Simulation summary

With r2SCANh, we obtain for Li₄Zn₃CdAs₄ [P4̄3m] (remark: doubtful: it includes the strain energy of another functional's geometry) a mixing energy relative to LiZnAs and LiCdAs in the F4̄3m structure of 8.056 meV/atom.